First-principles data

Na3Y(BO3)2 (P21/c) / DFT (r2SCAN) / elastic constant (C44): 35.3 GPa / elastic constant (C55): 23.5 GPa / elastic constant (C66): 14.6 GPa / elastic constant (C15): 13.6 GPa / elastic constant (C25): -5.4 GPa / elastic constant (C35): -11.1 GPa
Sr3MgV2O9 (P-3m1) / DFT (r2SCAN) / formation energy: -3.01 eV/atom
CuCm2O4 (I4/mmm, tetragonal) / r2SCAN+U / nearest neighbours (Cu–O): 1.96 Å / nearest neighbours (Cm–O): 2.32 Å
ZnInGa4 (C2/m, monoclinic) / DFT (r2SCAN) / states at the Fermi level: 0.36 per eV per atom
Mg7SBr12 (R-3, rhombohedral) / r2SCAN+rVV10 / formation energy: -1.67 eV/atom
BaCu4TiO(PO4)4 (P4/nmm, tetragonal) / r2SCAN+U / computed band gap: 2.45 eV
FeRu4Ir7 (P-1, triclinic) / DFT (r2SCAN) / sizes of spin moments (with spin-orbit coupling, Fe): 3.14 μB
SrIrIn (C2/m, monoclinic), 193Ir Mössbauer effect / DFT (r2SCAN) / isomer shift against Ir metal (Ir): 1.30 mm/s
AlCr4S8 (F-43m) / DFT (r2SCAN) / volume: 18.5 Å³/atom
Nb4GeC2P (P-6m2, hexagonal) / DFT (r2SCAN) / bulk modulus: 218 GPa
La12Al7Si (I4/mcm, tetragonal) / DFT (r2SCAN) / volume: 30.5 Å³/atom
La2Pd2Au (Cmmm, orthorhombic) / DFT (r2SCAN) / elastic constant (C44): 10.1 GPa / elastic constant (C55): 31.9 GPa / elastic constant (C66): 7.3 GPa
NaLiUSe3 (C2/m, monoclinic) / DFT (r2SCAN) / volume: 24.8 Å³/atom
Sr2Au3Ga2 (Cmcm, orthorhombic) / DFT (r2SCAN) / field gradient Vzz (Ga): 5.66 ×10²¹ V/m² / field gradient's asymmetry (Ga): 0.28 / quadrupole coupling size (Ga): 23.4 MHz / highest NQR line (Ga): 11.8 MHz
Ba3InSn2O9 (P-3m1, trigonal) / hybrid DFT (HSE06) / computed gap of one spin: 3.36 eV
LaSc5In4 (P4/mmm) / DFT (r2SCAN) / mean Bader charge (La): -0.29 e / mean Bader charge (Sc): 1.15 e / mean Bader charge (In): -1.36 e
Ti4Zn5Ga (C2/m, monoclinic) / DFT (r2SCAN) / formation energy: -0.27 eV/atom
Mn3Al (I4/mmm, tetragonal) / DFT (r2SCAN) / colour CIELAB (L*): 77 / colour CIELAB (a*): 1 / colour CIELAB (b*): 2 / colour CIELAB (C*): 2
RuIr3Cu2B3 (Amm2) / DFT (r2SCAN) / magnetic moment: 0.02 μB/atom
C21H15FO2 (P21) / r2SCAN+rVV10 shifted to the HSE06 gap / refractive index at 589 nm (nearly perpendicular to the ab plane): 1.77 / refractive index at 589 nm (along b): 1.85 / refractive index at 589 nm (at 9° from a): 1.93
Rb2LiRuCl6 (P-3m1) / hybrid DFT (HSE06) / computed band gap: 2.05 eV
Tl2FeRhO6 (R3, rhombohedral) / r2SCAN+U / resistivity times mean free path along worst axis: 964 ×10⁻¹⁶ Ω m²
Au8Zn2Sb (C2/m) / DFT (r2SCAN) / colour CIELAB (L*): 88 / colour CIELAB (a*): -1 / colour CIELAB (b*): 3 / colour CIELAB (C*): 3
Tl5PSe4Cl2 (Amm2, orthorhombic) / r2SCAN+rVV10 / volume: 30.3 Å³/atom
SrSiP2 (C2/c, monoclinic) / DFT (r2SCAN) / distance to the next valence band: 0.00 eV
Zr4PdC2 (Cmcm, orthorhombic) / DFT (r2SCAN) / nearest neighbours (Zr–C): 2.30 Å / nearest neighbours (Zr–Pd): 2.65 Å
VMnFe (P3m1) / DFT (r2SCAN) / resistivity times mean free path along worst axis: 24.3 ×10⁻¹⁶ Ω m² / spin polarisation of current: 8 %
Ca3RhCu (Pmmn, orthorhombic) / DFT (r2SCAN) / elastic constant (C11): 71.5 GPa / elastic constant (C12): 35.4 GPa / elastic constant (C13): 36.6 GPa / elastic constant (C22): 47.0 GPa / elastic constant (C23): 12.1 GPa / elastic constant (C33): 61.4 GPa
Ba4Pd2PtO10 (P21/c) / hybrid DFT (HSE06) / computed band gap: 2.34 eV
YVSe2S2 (P-1) / r2SCAN+rVV10 / electron mass within layers: 1.6 m_e / electron density of states mass: 3.3 m_e / effective density of conduction states at 300 K: 1.5e+20 per cm³ / distance to the next conduction band: 0.27 eV / hole mass: 1.2 m_e / hole mass within layers: 0.98 m_e
CsLaGe2O6 (C2/c) / DFT (r2SCAN) / field gradient Vzz (Cs): 5.93 ×10²¹ V/m² / field gradient's asymmetry (Cs): 0.48 / quadrupole coupling size (Cs): 0.492 MHz / highest NQR line (Cs): 0.103 MHz / field gradient Vzz (La): 22.2 ×10²¹ V/m² / field gradient's asymmetry (La): 0.11
Sr3CaRhO6 (R-3c, rhombohedral) / DFT (r2SCAN) / effective density of valence states at 300 K: 1.8e+20 per cm³ / distance to the next valence band of its spin: 0.03 eV / distance to the valence top of the other spin: 0.17 eV